At the RPBE//r²SCAN+rVV10 level, the etch step (*O)2SiF2 + HF(g) + NH3(g) → (*O)SiF3 + *OH + NH3(g) (HF breaking the Si-O back bond, with NH3 as the proton's relay) on low-quartz SiO2 (0001) surface capped with F at 9.7 atoms per nm² (simulation box with 1.44 nm² in-plane area) (remark: not checked against measurements; a better way to the gas may need less) shows a desorption energy E_des of the volatile product of 0.27 eV.